Q: What does r2SCAN give for an O atom (bonded to 1 In, 1 Ga and 1 Zn; 3.12 Å from the defect) at an O vacancy (charge 0; the missing O was bonded to 1 In and 3 Zn; nearest metals In at 1.6 Å, Zn at 1.8 Å, Zn at 2.2 Å, Zn at 2.6 Å and In at 3.2 Å) in a-InGaZnO₄ (remark: not checked against measurements; a learned potential made the glass; with the core hole its sign may differ)?
A: The initial-state ΔBE(O 1s) vs. the O mean in the defect-free film is -0.36 eV and the initial-state oxygen 1s core-electron binding energy minus that of the same atom without the defect is 0.07 eV.